First-principles data

With r2SCAN, we obtain for a Zn atom (bonded to 4 O; 2.77 Å from the defect) at interstitial H (charge -1; as a hydroxyl; nearest metals Zn at 2.7 Å, In at 2.7 Å, Zn at 2.8 Å, Zn at 3.1 Å and Zn at 3.1 Å) in In-Zn-O in the amorphous phase (In:Zn at. ratio 1:2) (remark: not checked against measurements; a learned potential made the glass; it may ionize in a larger cell; metals trap two of the electrons, and in HSE06 such forms are almost never as stable as charge +1; includes a lasting rearrangement of the glass; without the cell's charged background, about 0.2 eV higher per unit of positive charge; with the core hole its sign may differ) an initial-state Zn 1s binding-energy shift (relative to its element's mean in the defect-free film) of -0.05 eV and an initial-state Zn 1s binding-energy shift (relative to the same atom without the defect) of -0.14 eV.